LDA gives an anatase cell of 8 TiO2 units with yttrium replacing 1 of the titanium atoms and 1 Li in the interstices (lowest arrangement found, stress-free, space group Cm, the ideal anatase cell's axes a ≤ b) (remark: not checked against measurements; functionals give different space groups; includes local shifts around the defects) a mean polar displacement of Ti along a of 0.022 Å, a mean polar displacement of Ti along b of 0.000 Å and a mean polar displacement of Ti along c of 0.067 Å.